Calculations on monoclinic Ga4GeO8(20-1) with a fcc Pt(100) overlayer with r2SCAN+rVV10 yield a shortest distance across of 2.16 Å and an interface dipole of 0.103 eV.

With r2SCAN+rVV10, we obtain for the VS2/1L PdSe2 contact a unrelaxed work of separation of 0.291 J/m², a spacing of 3.11 Å, a work function of the contact of 5.67 eV and a change of vacuum level on adding the sheet of -0.294 eV.